Crystal & Space group & Theory & Remark & Mixing enthalpy with respect to R3m BaCdPCl and R3m BaCdPBr [meV atom⁻¹] \\
\hline
Ba4Cd4P4BrCl3 & R3m & LDA & doubtful: it includes the strain energy of another functional's geometry & 1.785 \\